DFT results

Ag3InAl2Se6 [I2_12_12_1, no. 24] was studied in SG4 (remark: doubtful: it includes the strain energy of another functional's geometry), where its ΔE relative to the I-4 configuration equals 0.688 meV/atom. V3PdCu [I4mm, no. 107] (-1.5% biaxial strain parallel to (001)) was studied in PET-OMat-S (machine-learned potential), where its strain energy equals 3.848 meV/atom and its direction-averaged in-plane stress σ_ip (positive for tension) equals -3.002 GPa. Within r²SCAN, CdMgSTe [I-4m2] (at 6 GPa) is found to have a cell volume per atom of 21.6 Å3/atom. FeCo3Zn4 [P4/mmm, no. 123] (+1.5% biaxial strain parallel to (001)) was studied in r²SCAN, where its magnetization M equals 0.85 μ_B/atom. Within HSE06, Ta2TiSiC4 [P3m1, no. 156] (ordering with P3m1 symmetry, 20% of pairs unlike) is found to have a D(E) averaged from about 0.4 eV below to about 0.4 eV above E_F of 0.210 states/eV per atom. Within HSE06, CdZn4Se4Te [R3m, no. 160] (+1% biaxial strain parallel to (0001)) is found to have a relative change in the (0001) interplanar spacing of -0.640 %. Within r²SCAN, Co5CuTi6 [Cmmm, no. 65] is found to have a D(E) averaged from about 0.4 eV below to about 0.4 eV above E_F of 0.692 states/eV per atom, a spin polarization near E_F of 44.61 % and a maximum site-projected spin moment of 1.434 Bohr magnetons. Fe3CoPt2 [P2/m, no. 10] was studied in TM, where its D(E) averaged from about 0.2 eV below to about 0.2 eV above E_F equals 0.537 states/eV per atom, its spin polarization near E_F equals -37.98 % and its maximum site-projected spin moment equals 2.877 Bohr magnetons. Sc3AgZn2 [P-3m1] was studied in PET-OMat-S (machine-learned potential), where its c44 equals 33.08 GPa, its Poisson's ratio (Voigt–Reuss–Hill average) equals 0.281, its aggregate compressional wave velocity V_P equals 4.826 km s⁻¹, its polycrystalline transverse sound velocity equals 2.662 km s⁻¹ and its Debye temperature from elastic wave velocities equals 328.8 K. Within MACE-MPA-0 (machine-learned potential), Ba3SrGe2O8 [Amm2] is found to have a G_VRH of 52.14 GPa, a modulus of elasticity (Hill average) of 131.5 GPa, a Poisson's ratio (Voigt–Reuss–Hill average) of 0.261, an aggregate compressional wave velocity V_P of 5.135 km s⁻¹, a polycrystalline transverse sound velocity of 2.921 km s⁻¹ and a Debye temperature from elastic wave velocities of 392.0 K. Within LDA, CdSn2O2Cl2 [C2/m, no. 12] is found to have a theoretical E_g^dir of 1.702 eV. NbCu7 [Fm-3m] (-0.8% biaxial strain in the (001) plane) was studied in SevenNet-0 (machine-learned potential), where its strain energy equals 0.386 meV/atom and its direction-averaged in-plane stress σ_ip (positive for tension) equals -0.609 GPa. Zn3CdHgSeTe4 [Pm, no. 6] (+3% axial strain along [010] at fixed cross-section) was studied in HSE06, where its theoretical E_g^dir equals 0.743 eV. Within r²SCAN, KScTe2 [R-3m, no. 166] is found to have a lowest ω_opt(Γ) (< 0 if imaginary) of 92.56 cm-1. Within SevenNet-0+D3(BJ) (machine-learned potential), C22H15Br2O6P [P1, no. 1] (remark: without LO-TO splitting) is found to have a highest phonon wavenumber at q = 0 (without LO–TO splitting) of 3249 cm-1. Nb3Mo3SnGe [R3, no. 146] was studied in GGA-PBEsol, where its D(E) averaged from about 0.2 eV below to about 0.2 eV above E_F equals 0.403 states/eV per atom, its G_VRH equals 108.2 GPa, its modulus of elasticity (Hill average) equals 278.1 GPa, its c11 equals 354.9 GPa, its c12 equals 139.8 GPa and its c13 equals 151.9 GPa.